Relaxed structures from a DFT study of Na on Si's site in SiC (P63mc)

They can include metastable forms and reference structures, such as a clean host or a free molecule. Learned potentials proposed many of the starting structures, and made any amorphous part.

A periodic cell (C48NaSi47, charge +2, net moment 1 μB), relaxed in HSE06:
96
Lattice="0 0 10.0772 9.2335 5.3309 0 0 10.6619 0" pbc="T T T"
Si 1.561 2.727 0.015
Si 3.082 5.333 0.005
Si 6.1 5.319 0.015
Si 1.584 7.952 0.015
Si 7.689 8.058 0.017
Si 3.138 10.646 0.018
Si 6.162 10.662 0.008
Si 4.622 13.328 -0.001
Si 7.654 13.285 0.016
C 1.54 2.672 1.892
C 0.001 5.335 1.882
C 3.08 5.33 1.885
C 6.151 5.329 1.891
C 1.546 7.993 1.893
C 4.619 7.994 1.881
C 7.695 8.004 1.892
C 3.084 10.658 1.894
C 6.155 10.66 1.885
C 4.616 13.324 1.882
C 7.689 13.325 1.894
C 0.004 10.661 2.212
Si 3.082 1.779 2.521
Si 4.609 4.436 2.522
Si 1.543 4.455 2.522
Si 0.003 7.107 2.521
Si 3.089 7.102 2.522
Si 6.156 7.111 2.521
Si 4.628 9.768 2.523
Si 7.699 9.788 2.522
Si 6.15 12.433 2.523
Si 0.003 1.823 2.555
Si 7.659 4.422 2.557
Si 1.58 9.75 2.556
C 4.61 4.436 4.405
C 7.682 4.435 4.447
C 1.539 4.45 4.405
C 3.084 7.104 4.406
C 6.155 7.106 4.409
C 9.232 7.12 4.446
C 1.55 9.765 4.449
C 4.621 9.767 4.406
C 7.694 9.781 4.406
C 3.077 12.437 4.409
C 6.148 12.433 4.406
C 9.232 12.439 4.41
Si 1.544 2.677 5.033
Si 3.075 5.328 5.034
Si 6.134 5.329 5.035
Si 1.545 7.979 5.036
Si 4.615 7.992 5.038
Si 7.683 8.009 5.033
Si 3.091 10.658 5.036
Si 6.151 10.658 5.034
Si 9.23 10.661 5.037
Si 4.613 13.324 5.037
Si 7.682 13.312 5.035
Si 9.23 5.33 5.054
C 1.544 2.686 6.907
C 4.617 2.666 6.923
C -0.001 5.332 6.923
C 3.079 5.333 6.916
C 6.138 5.326 6.907
C 1.55 7.986 6.909
C 4.618 7.997 6.924
C 7.691 8.018 6.906
C 3.095 10.658 6.909
C 6.156 10.662 6.917
C 7.683 13.315 6.91
C 0 0.001 6.987
Si 1.573 0.911 7.515
Si 6.153 3.554 7.549
Si 7.65 6.246 7.511
Si 3.075 8.883 7.548
Si 9.232 8.885 7.549
Si 9.231 14.174 7.517
Si 3.081 3.56 7.554
Si 1.538 6.211 7.554
Si 4.605 6.221 7.553
Si 6.149 8.891 7.552
Si 7.688 11.543 7.555
Si 4.622 11.551 7.552
C 1.833 1.062 9.347
C 7.4 6.397 9.344
C 0.002 3.556 9.446
C 3.101 3.576 9.447
C 6.158 3.558 9.446
C 1.55 6.192 9.446
C 4.585 6.23 9.445
C 3.075 8.886 9.445
C 6.136 8.905 9.444
C 7.685 11.523 9.448
C 4.642 11.555 9.445
C 9.232 13.879 9.351
Na 0 0.005 10.024
Si 0.005 5.333 10.076
Si 4.621 7.996 10.076

A periodic cell (C48NaSi47, charge +1, net moment 2 μB), relaxed in DD-RSH-CAM:
96
Lattice="0 0 10.0772 9.2335 5.3309 0 0 10.6619 0" pbc="T T T"
Si 1.562 2.725 0.013
Si 3.081 5.335 0.004
Si 6.099 5.316 0.016
Si 1.581 7.955 0.012
Si 7.685 8.054 0.017
Si 3.136 10.648 0.013
Si 6.157 10.659 0.005
Si 7.655 13.28 0.013
C 1.539 2.668 1.893
C 4.616 2.667 1.883
C 3.076 5.332 1.885
C 6.151 5.331 1.895
C 1.539 7.997 1.892
C 4.615 7.997 1.883
C 7.694 8 1.895
C 3.078 10.662 1.893
C 6.154 10.662 1.886
C 9.232 10.662 1.882
C 7.692 13.326 1.893
C 9.228 5.333 2.214
Si 3.081 1.78 2.522
Si 4.605 4.44 2.522
Si 1.537 4.452 2.52
Si 3.082 7.104 2.52
Si 6.149 7.111 2.522
Si 4.622 9.77 2.521
Si 7.691 9.783 2.522
Si 6.146 12.434 2.521
Si 9.231 12.434 2.521
Si 7.654 4.422 2.562
Si 9.231 7.151 2.561
Si 1.572 9.753 2.558
C 3.076 1.778 4.411
C 1.538 4.449 4.406
C 4.61 4.44 4.408
C 3.082 7.106 4.407
C 6.155 7.108 4.413
C 4.621 9.771 4.407
C 7.694 9.78 4.408
C 6.148 12.436 4.407
C 9.232 12.439 4.411
C 0 1.79 4.455
C 7.681 4.436 4.454
C 1.549 9.768 4.451
Si 1.547 2.681 5.034
Si 4.615 2.666 5.034
Si 0 5.332 5.034
Si 3.077 5.332 5.03
Si 6.139 5.331 5.035
Si 1.546 7.983 5.033
Si 4.617 7.997 5.033
Si 7.687 8.01 5.035
Si 3.094 10.662 5.033
Si 6.155 10.662 5.03
Si 7.685 13.313 5.035
Si 0 -0.001 5.055
C 1.544 2.686 6.909
C 4.615 2.665 6.923
C 0 5.332 6.923
C 3.079 5.332 6.916
C 6.137 5.326 6.913
C 1.553 7.984 6.908
C 4.617 7.997 6.922
C 7.691 8.014 6.912
C 3.096 10.656 6.908
C 6.155 10.661 6.916
C 7.678 13.312 6.909
C 0.002 10.66 6.992
Si 1.582 0.915 7.511
Si 0.001 3.557 7.546
Si 6.154 3.552 7.546
Si 1.543 6.212 7.549
Si 7.658 6.24 7.515
Si 3.08 8.884 7.545
Si 6.151 8.891 7.549
Si 4.625 11.551 7.549
Si 9.231 14.165 7.512
Si 3.085 3.563 7.55
Si 4.608 6.223 7.55
Si 7.692 11.54 7.55
C 1.834 1.061 9.343
C 9.231 13.878 9.344
C 0.004 3.551 9.446
C 3.103 3.58 9.447
C 1.547 6.194 9.445
C 4.59 6.231 9.447
C 7.416 6.383 9.355
C 3.076 8.888 9.446
C 6.138 8.902 9.446
C 7.686 11.517 9.447
C 4.643 11.558 9.445
C 6.162 14.218 9.446
Na 0.021 10.653 10.036
Si 4.619 2.668 10.076
Si 0 5.329 10.074
Si 4.614 7.998 10.075

A periodic cell (C48NaSi47, net moment 3 μB), relaxed in DD-RSH-CAM with forces of up to 0.10 eV/Å left:
96
Lattice="0 0 10.0772 9.2335 5.3309 0 0 10.6619 0" pbc="T T T"
Si 1.56 2.709 0.006
Si 3.079 5.334 0.003
Si 6.11 5.329 0.005
Si 1.566 7.961 0.006
Si 7.677 8.038 0.005
Si 3.126 10.658 0.006
Si 6.158 10.661 0.003
Si 7.67 13.288 0.005
C 1.538 2.669 1.891
C 4.615 2.665 1.885
C 0 5.333 1.885
C 3.077 5.332 1.888
C 6.152 5.329 1.891
C 1.542 7.997 1.891
C 4.619 7.996 1.884
C 7.696 8 1.891
C 3.08 10.66 1.891
C 6.156 10.661 1.888
C 7.691 13.325 1.891
C 9.231 5.33 2.171
Si 3.077 1.777 2.52
Si 1.538 4.448 2.52
Si 4.61 4.44 2.519
Si 7.673 4.431 2.549
Si 3.081 7.106 2.52
Si 6.155 7.107 2.52
Si 9.232 7.128 2.549
Si 1.555 9.763 2.549
Si 4.621 9.77 2.52
Si 7.694 9.778 2.52
Si 6.149 12.435 2.519
Si 9.232 12.439 2.52
C -0.001 1.795 4.446
C 3.074 1.775 4.413
C 4.609 4.439 4.409
C 7.676 4.433 4.446
C 1.538 4.451 4.409
C -0.001 7.111 4.414
C 3.084 7.106 4.409
C 6.158 7.106 4.414
C 1.554 9.764 4.446
C 4.623 9.769 4.409
C 7.695 9.781 4.409
C 6.148 12.435 4.409
Si 1.541 2.679 5.036
Si 4.614 2.664 5.036
Si 0 5.335 5.037
Si 3.078 5.332 5.033
Si 6.142 5.327 5.038
Si 9.232 5.331 5.043
Si 1.549 7.988 5.038
Si 4.62 7.995 5.037
Si 7.692 8.009 5.038
Si 3.091 10.657 5.036
Si 6.157 10.661 5.033
Si 7.684 13.318 5.038
C 1.544 2.684 6.912
C 4.615 2.665 6.925
C 0 5.332 6.926
C 3.078 5.33 6.918
C 6.137 5.326 6.914
C 1.552 7.984 6.914
C 4.618 7.996 6.926
C 7.69 8.014 6.914
C 3.095 10.657 6.912
C 6.155 10.662 6.918
C 7.681 13.314 6.914
C -0.001 0 6.97
Si 1.573 0.908 7.524
Si 7.661 6.239 7.527
Si 0 8.847 7.527
Si 0.001 3.555 7.55
Si 3.083 3.56 7.557
Si 6.156 3.554 7.551
Si 1.543 6.214 7.556
Si 4.609 6.221 7.557
Si 3.079 8.885 7.55
Si 6.153 8.892 7.556
Si 7.692 11.543 7.557
Si 4.625 11.551 7.557
C 1.817 1.049 9.348
C 0.001 3.55 9.449
C 6.163 3.558 9.449
C 7.424 6.378 9.351
C 0.002 8.571 9.351
C 3.075 8.888 9.449
C 3.102 3.578 9.452
C 1.549 6.19 9.451
C 4.582 6.229 9.452
C 6.135 8.909 9.451
C 7.685 11.515 9.452
C 4.648 11.558 9.451
Na 0.006 0.003 10.016
Si 4.62 2.668 10.074
Si 0 5.327 10.073
Si 4.613 7.999 10.073

A periodic cell (C48NaSi47, charge -1, net moment 2 μB), relaxed in DD-RSH-CAM with forces of up to 0.12 eV/Å left:
96
Lattice="0 0 10.0772 9.2335 5.3309 0 0 10.6619 0" pbc="T T T"
Si 3.085 5.335 0.006
Si 6.108 5.329 0.02
Si 1.579 7.966 0.011
Si 7.689 8.046 0.014
Si 6.162 10.664 0.005
Si 7.67 13.287 0.018
C 1.539 2.664 1.886
C 4.617 2.665 1.887
C 0.003 5.331 1.886
C 3.078 5.334 1.891
C 6.152 5.329 1.902
C 1.543 8.001 1.894
C 4.618 7.999 1.887
C 7.698 7.997 1.897
C 3.076 10.663 1.885
C 6.158 10.66 1.89
C 7.692 13.325 1.899
C 9.22 5.324 2.125
Si 0.004 1.753 2.538
Si 3.07 1.773 2.514
Si 1.539 4.436 2.514
Si 4.611 4.438 2.521
Si 0.002 7.109 2.518
Si 3.079 7.109 2.519
Si 6.155 7.109 2.52
Si 1.519 9.79 2.537
Si 4.61 9.778 2.513
Si 7.696 9.775 2.519
Si 6.15 12.436 2.52
Si 7.707 4.449 2.551
C 3.075 1.776 4.413
C 1.537 4.45 4.407
C 4.608 4.437 4.411
C 0.001 7.111 4.414
C 3.086 7.105 4.409
C 6.157 7.106 4.417
C 9.231 7.133 4.445
C 1.56 9.761 4.444
C 4.623 9.769 4.406
C 7.695 9.781 4.409
C 6.147 12.435 4.41
C 7.665 4.426 4.454
Si 1.537 2.675 5.039
Si 4.61 2.661 5.04
Si 0.001 5.335 5.037
Si 3.077 5.33 5.032
Si 6.143 5.323 5.041
Si 9.232 5.33 5.028
Si 1.552 7.995 5.035
Si 4.62 7.997 5.038
Si 7.698 8.009 5.037
Si 3.087 10.655 5.039
Si 6.155 10.662 5.032
Si 7.683 13.32 5.038
C 1.541 2.685 6.909
C 4.616 2.666 6.93
C 0.001 5.334 6.927
C 3.077 5.329 6.919
C 6.135 5.327 6.918
C 1.554 7.981 6.911
C 4.62 7.996 6.928
C 7.688 8.017 6.913
C 3.097 10.655 6.908
C 6.157 10.665 6.919
C 7.683 13.313 6.915
C 0.002 0.002 6.96
Si 7.668 6.239 7.516
Si 0.006 8.853 7.515
Si 0.005 3.552 7.553
Si 3.077 3.554 7.569
Si 1.545 6.214 7.561
Si 4.608 6.221 7.561
Si 3.079 8.891 7.552
Si 6.154 8.895 7.56
Si 7.694 11.545 7.561
Si 1.583 11.574 7.569
Si 4.619 11.55 7.569
Si 6.157 14.215 7.556
C 1.782 1.029 9.345
C 7.4 6.395 9.339
C 0.006 8.545 9.339
C 0.009 3.551 9.45
C 3.081 8.896 9.448
C 3.105 3.594 9.46
C 6.169 3.562 9.455
C 1.554 6.193 9.455
C 4.59 6.237 9.457
C 6.141 8.91 9.454
C 7.696 11.518 9.457
C 4.665 11.554 9.46
Na 9.207 5.317 9.989
Si 1.574 2.66 10.06
Si 4.617 2.666 10.073
Si 0.008 5.322 10.075
Si 4.612 8.008 10.075
Si 3.091 10.695 10.059

A periodic cell (C48NaSi47, charge -3), relaxed in DD-RSH-CAM:
96
Lattice="0 0 10.0772 9.2335 5.3309 0 0 10.6619 0" pbc="T T T"
Si 3.079 5.332 0.007
Si 6.157 10.662 0.007
C 1.538 2.665 1.884
C 4.617 2.667 1.886
C 3.076 5.33 1.899
C 6.156 5.331 1.884
C 1.539 7.997 1.884
C 4.614 7.996 1.887
C 7.694 7.996 1.884
C 3.077 10.663 1.885
C 6.154 10.663 1.899
C 9.231 10.66 1.886
C 7.696 13.328 1.884
C 0.001 0 2.153
Si 3.07 1.774 2.51
Si 1.535 4.435 2.512
Si 4.622 4.446 2.512
Si 7.718 4.456 2.536
Si 0 7.115 2.51
Si 3.07 7.111 2.513
Si 6.16 7.103 2.51
Si 9.231 7.08 2.536
Si 1.514 9.787 2.536
Si 4.608 9.775 2.512
Si 7.693 9.765 2.512
Si 6.16 12.445 2.512
C 3.073 1.775 4.413
C 4.606 4.436 4.408
C 7.663 4.425 4.445
C 1.536 4.454 4.408
C -0.001 7.113 4.413
C 3.088 7.101 4.409
C 6.16 7.105 4.413
C 9.232 7.145 4.445
C 1.571 9.754 4.445
C 4.626 9.767 4.409
C 7.693 9.785 4.409
C 6.145 12.435 4.408
Si 0.002 0 5.028
Si 1.533 2.678 5.045
Si 4.609 2.661 5.042
Si 3.077 5.33 5.041
Si 6.148 5.319 5.044
Si 1.553 7.994 5.045
Si 4.625 7.992 5.041
Si 7.7 8.01 5.045
Si 3.087 10.651 5.045
Si 6.155 10.664 5.041
Si 9.232 10.671 5.041
Si 7.681 13.327 5.045
C 0.001 0 6.932
C 1.54 2.687 6.911
C 4.611 2.663 6.931
C 3.078 5.331 6.926
C 6.137 5.324 6.91
C 1.557 7.982 6.911
C 4.623 7.993 6.929
C 7.691 8.018 6.91
C 3.098 10.652 6.911
C 6.155 10.662 6.927
C 9.232 10.669 6.929
C 7.678 13.316 6.91
Si 1.567 0.904 7.571
Si -0.001 3.551 7.558
Si 3.074 3.553 7.576
Si 6.16 3.557 7.558
Si 1.541 6.221 7.576
Si 4.62 6.216 7.576
Si 7.671 6.235 7.572
Si 0.002 8.855 7.572
Si 3.076 8.885 7.558
Si 6.16 8.886 7.577
Si 4.615 11.548 7.576
Si 7.694 11.555 7.577
C 1.802 1.04 9.336
C 7.44 6.37 9.338
C 0.004 8.588 9.338
C 6.163 3.56 9.449
C 3.074 8.887 9.449
C 9.232 8.88 9.45
C 3.107 3.594 9.466
C 1.56 6.172 9.466
C 4.57 6.226 9.466
C 6.125 8.927 9.466
C 7.676 11.509 9.466
C 4.667 11.556 9.466
Na 0.004 0.002 10.026
Si 1.569 2.656 10.048
Si 6.152 5.364 10.048
Si 1.516 7.974 10.048
Si 7.663 7.988 10.048
Si 3.086 10.693 10.049
Si 7.721 13.309 10.048
Si 4.625 2.672 10.066
Si 4.607 8.001 10.066
Si 9.232 10.652 10.066

A periodic cell (C48NaSi47, charge -2, net moment 1 μB), relaxed in DD-RSH-CAM:
96
Lattice="0 0 10.0772 9.2335 5.3309 0 0 10.6619 0" pbc="T T T"
Si 3.088 5.329 0.007
Si 6.115 5.313 0.01
Si 7.694 8.041 0.011
Si 6.165 10.655 0.007
C 1.542 2.667 1.889
C 0.003 5.332 1.888
C 3.082 5.331 1.895
C 6.156 5.325 1.896
C 1.541 7.998 1.886
C 4.618 7.995 1.886
C 7.7 7.999 1.896
C 3.078 10.66 1.887
C 6.157 10.657 1.895
C 4.618 13.324 1.888
C 7.695 13.325 1.889
C 9.226 5.336 2.141
Si 0.006 1.751 2.544
Si 1.539 4.438 2.514
Si 4.616 4.437 2.52
Si 0.002 7.116 2.514
Si 3.072 7.111 2.514
Si 6.159 7.105 2.514
Si 1.513 9.787 2.532
Si 4.61 9.774 2.514
Si 7.698 9.775 2.52
Si 3.071 12.432 2.514
Si 6.16 12.439 2.514
Si 7.72 15.111 2.543
C 0.001 1.811 4.448
C 3.073 1.774 4.415
C 4.607 4.434 4.412
C 1.539 4.453 4.409
C 0 7.113 4.415
C 3.087 7.103 4.408
C 6.161 7.104 4.413
C 1.566 9.757 4.442
C 4.625 9.767 4.408
C 7.696 9.785 4.413
C 6.146 12.433 4.408
C 7.666 15.086 4.448
Si 1.537 2.68 5.045
Si 0.003 5.341 5.042
Si 3.077 5.331 5.038
Si 6.147 5.318 5.037
Si 1.553 7.995 5.043
Si 4.622 7.994 5.037
Si 7.702 8.011 5.038
Si 0.002 10.661 5.024
Si 3.086 10.651 5.043
Si 6.155 10.663 5.038
Si 4.61 13.32 5.042
Si 7.682 13.323 5.044
C 1.542 2.686 6.912
C 0.002 5.336 6.931
C 3.079 5.33 6.925
C 6.137 5.325 6.912
C 1.555 7.984 6.91
C 4.621 7.994 6.926
C 7.69 8.016 6.913
C 0.008 10.658 6.943
C 3.096 10.652 6.91
C 6.157 10.661 6.925
C 4.613 13.323 6.932
C 7.679 13.314 6.912
Si 7.68 6.228 7.509
Si 1.577 0.91 7.574
Si 0.007 3.554 7.556
Si 3.078 3.553 7.575
Si 1.544 6.223 7.572
Si 4.614 6.219 7.562
Si 0.001 8.844 7.573
Si 3.074 8.887 7.557
Si 6.156 8.889 7.562
Si 4.616 11.545 7.573
Si 7.696 11.552 7.574
Si 6.16 14.211 7.556
C 1.792 1.039 9.343
C 7.4 6.391 9.332
C 9.231 13.929 9.345
C 3.079 8.885 9.45
C 0.014 3.552 9.452
C 3.114 3.592 9.465
C 1.572 6.184 9.462
C 4.595 6.229 9.457
C 6.139 8.899 9.456
C 4.666 11.54 9.463
C 7.682 11.503 9.465
C 6.166 14.207 9.451
Na 9.218 5.346 10.014
Si 1.582 2.658 10.058
Si 0.011 5.331 10.07
Si 1.521 7.981 10.055
Si 4.607 8.001 10.072
Si 3.082 10.688 10.055
Si 4.623 13.318 10.071
Si 7.723 13.298 10.059

A periodic cell (C48NaSi47, charge +3, net moment 2 μB), relaxed in DD-RSH-CAM with forces of up to 0.46 eV/Å left:
96
Lattice="0 0 10.0772 9.2335 5.3309 0 0 10.6619 0" pbc="T T T"
Si 1.433 2.782 0.018
Si 3.048 5.283 0.014
Si 0.002 5.457 0.021
Si 1.588 7.943 0.006
Si 4.662 7.971 0.025
Si 7.805 8.119 0.013
Si 6.183 10.612 0.013
Si 4.571 13.299 0.026
Si 7.644 13.261 0.004
Si 5.859 5.153 0.125
Si 3.357 10.491 0.12
Na 9.129 15.579 0.297
C 1.525 2.674 1.893
C 4.612 2.666 1.896
C 3.081 5.326 1.89
C 6.178 5.347 1.894
C 0 5.365 1.898
C 1.541 8.005 1.882
C 4.621 7.997 1.894
C 7.71 8.004 1.887
C 3.056 10.678 1.894
C 6.152 10.656 1.888
C 7.692 13.335 1.881
C 0 0.01 2.343
Si 3.064 1.802 2.534
Si 1.528 4.463 2.533
Si 3.082 7.101 2.527
Si 6.167 7.134 2.531
Si 7.703 9.794 2.53
Si 6.148 12.431 2.527
Si 9.232 12.451 2.538
Si -0.001 1.833 2.585
Si 4.585 4.427 2.558
Si 1.578 9.736 2.591
Si 4.644 9.76 2.555
Si 7.65 15.064 2.602
C 3.067 1.779 4.42
C 4.622 4.442 4.435
C 1.535 4.451 4.415
C 0 7.122 4.417
C 3.091 7.093 4.406
C 6.167 7.11 4.418
C 1.579 9.747 4.445
C 4.611 9.772 4.433
C 7.697 9.784 4.412
C 6.141 12.425 4.405
C -0.001 1.795 4.46
C 7.654 15.077 4.45
Si 1.536 2.684 5.045
Si 0 5.345 5.035
Si 3.074 5.327 5.043
Si 1.56 7.972 5.032
Si 4.618 7.987 5.039
Si 7.698 8.018 5.042
Si 0.002 10.631 4.966
Si 6.159 10.658 5.041
Si 4.616 13.317 5.041
Si 7.673 13.301 5.035
Si 6.155 5.34 5.061
Si 3.079 10.67 5.059
C 0.001 10.579 6.811
C 1.526 2.677 6.925
C 3.084 5.312 6.933
C 0.001 5.351 6.917
C 1.571 7.972 6.901
C 4.618 7.987 6.933
C 7.707 8.013 6.921
C 6.149 10.644 6.93
C 4.615 13.32 6.934
C 7.663 13.303 6.902
C 6.175 5.342 6.971
C 3.059 10.672 6.968
Si 7.786 6.203 7.448
Si 1.45 0.866 7.454
Si 1.549 6.214 7.544
Si 4.616 6.211 7.541
Si 0.001 8.814 7.457
Si 3.081 8.881 7.532
Si 6.162 8.867 7.548
Si 4.619 11.542 7.539
Si 7.686 11.543 7.542
Si 6.155 14.212 7.532
Si 3.072 3.534 7.551
Si 0.002 3.601 7.562
C 8.532 6.639 9.135
C 0.707 1.292 9.15
C 0 8.468 9.277
C 1.587 6.22 9.442
C 4.613 6.214 9.447
C 6.18 8.837 9.448
C 3.085 8.878 9.44
C 4.617 11.541 9.445
C 7.646 11.539 9.44
C 6.152 14.207 9.442
C 3.054 3.503 9.454
C 0.005 3.781 9.468

A periodic cell (C48NaSi47, charge +2, net moment 1 μB), relaxed in DD-RSH-CAM:
96
Lattice="0 0 10.0772 9.2335 5.3309 0 0 10.6619 0" pbc="T T T"
Si 1.561 2.727 0.015
Si 3.082 5.334 0.005
Si 6.1 5.319 0.014
Si 1.584 7.952 0.015
Si 7.689 8.058 0.017
Si 3.138 10.646 0.018
Si 6.162 10.662 0.008
Si 4.622 13.328 0
Si 7.655 13.285 0.016
C 1.54 2.672 1.892
C 0.001 5.335 1.882
C 3.08 5.33 1.885
C 6.151 5.329 1.891
C 1.545 7.993 1.893
C 4.619 7.994 1.881
C 7.695 8.003 1.892
C 3.084 10.658 1.894
C 6.155 10.66 1.885
C 4.616 13.324 1.882
C 7.69 13.325 1.893
C 0.004 10.661 2.209
Si 3.082 1.779 2.521
Si 4.609 4.436 2.522
Si 1.543 4.455 2.521
Si 0.003 7.107 2.521
Si 3.089 7.102 2.522
Si 6.156 7.111 2.521
Si 4.628 9.768 2.523
Si 7.699 9.787 2.522
Si 6.15 12.433 2.523
Si 0.003 1.822 2.554
Si 7.659 4.422 2.556
Si 1.579 9.75 2.556
C 4.611 4.436 4.405
C 7.682 4.435 4.447
C 1.539 4.45 4.406
C -0.001 7.108 4.41
C 3.084 7.104 4.406
C 6.155 7.106 4.409
C 9.232 7.12 4.446
C 1.55 9.765 4.449
C 4.621 9.767 4.407
C 7.694 9.781 4.406
C 3.077 12.437 4.409
C 6.148 12.433 4.406
Si 1.544 2.677 5.033
Si 3.075 5.328 5.034
Si 6.134 5.329 5.035
Si 1.545 7.979 5.036
Si 4.615 7.992 5.038
Si 7.683 8.009 5.033
Si 3.091 10.658 5.036
Si 6.151 10.658 5.034
Si 9.23 10.661 5.037
Si 4.613 13.324 5.037
Si 7.682 13.312 5.035
Si 9.23 5.33 5.053
C 1.544 2.685 6.907
C 4.618 2.666 6.923
C -0.001 5.332 6.923
C 3.079 5.333 6.916
C 6.138 5.326 6.907
C 1.55 7.986 6.909
C 4.618 7.997 6.924
C 7.691 8.018 6.906
C 3.095 10.658 6.91
C 6.156 10.662 6.917
C 7.683 13.315 6.91
C 0 0.001 6.987
Si 1.573 0.911 7.515
Si 6.153 3.554 7.549
Si 7.65 6.245 7.511
Si 3.075 8.883 7.549
Si 9.231 8.885 7.549
Si 9.231 14.175 7.518
Si 3.081 3.56 7.554
Si 1.538 6.211 7.554
Si 4.605 6.221 7.553
Si 6.149 8.891 7.552
Si 7.688 11.543 7.555
Si 4.622 11.551 7.553
C 1.832 1.062 9.348
C 7.402 6.396 9.345
C 0.002 3.556 9.446
C 3.101 3.576 9.447
C 6.159 3.558 9.446
C 1.549 6.193 9.446
C 4.584 6.23 9.446
C 3.075 8.887 9.446
C 6.136 8.905 9.444
C 7.685 11.523 9.449
C 4.642 11.555 9.445
C 9.232 13.881 9.351
Na 0 0.005 10.023
Si 0.005 5.333 10.076
Si 4.621 7.996 10.076
